Computed values

Q: What does r2SCAN+U+rVV10 shifted to the HSE06 gap give for monoclinic Rb₂VI₄Br₂ (space group C2/m)?
A: The computed onset energy in excess of the band gap Eg is 0.05 eV, the lowest photon energy with direct absorption coefficient α_dir ≥ 10 μm⁻¹ is 1.39 eV and the ideal solar conversion efficiency of a 0.5 micron thick PV cell without phonon-assisted absorption is 30.3 %.

Q: What does r2SCAN+rVV10 shifted to the HSE06 gap give for monoclinic Cs₇Co₄Se₈ (space group C2/c)?
A: The computed onset energy in excess of the band gap Eg is 0.25 eV, the lowest photon energy with direct absorption coefficient α_dir ≥ 10 μm⁻¹ is 1.93 eV, the optical absorption coefficient for vertical transitions at a wavelength of 589 nm is 8.9 per μm and the ideal solar conversion efficiency of a 0.5 micron thick PV cell without phonon-assisted absorption is 21.0 %.

Q: What does r2SCAN+U shifted to the HSE06 gap give for ZnMo2O4 (space group P1)?
A: The computed onset energy in excess of the band gap Eg is 0.60 eV, the lowest photon energy with direct absorption coefficient α_dir ≥ 10 μm⁻¹ is 3.72 eV, the optical absorption coefficient for vertical transitions at a wavelength of 589 nm is 0.00 per μm and the ideal solar conversion efficiency of a 0.5 micron thick PV cell without phonon-assisted absorption is 3.4 %.

Q: What does r2SCAN+rVV10 shifted to the HSE06 gap give for monoclinic C₂₀H₁₄OS (space group P2₁/m)?
A: The computed onset energy in excess of the band gap Eg is 0.02 eV, the lowest photon energy with direct absorption coefficient α_dir ≥ 10 μm⁻¹ is 2.26 eV, the optical absorption coefficient for vertical transitions at a wavelength of 589 nm is 1.1 per μm and the ideal solar conversion efficiency of a 0.5 micron thick PV cell without phonon-assisted absorption is 23.5 %.